DFT results

Task: estimate the HSE06-D3//r²SCAN+rVV10 result for MeCHO adsorbed on hydroxylated anatase TiO2(001), with 4.7 terminal OH per nm² (not dissociated, surface concentration 0.78E14 cm-2) (remark: not checked against measurements; the real surface's reconstruction is left out; at best metastable, as a reacted form is lower in r2SCAN+rVV10).
Answer: E_ads (negative for stable adsorption) -0.66 eV

Q: What does rev-vdW-DF2 give for H2 on W(110) (remark: this method missed its lab check)?
A: The adsorption energy (negative values indicate binding) is -0.43 eV.